Computed values

Crystal  Symmetry  Functional  Volume per atom [Å³/atom]
Nb2Rh2AlSb  I-42d  PBEsol  18.4